{"formula": "Sc6As2PSb3", "sg": "C2/m", "xc": "r2SCAN", "mean distance from As to its 6 nearest neighbours [Å]": 2.752, "mean distance from P to its 6 nearest neighbours [Å]": 2.706}
{"formula": "CaCu4SbAs", "sg": "Cmmm", "xc": "r2SCAN", "mean distance from As to its 6 nearest neighbours [Å]": 2.502}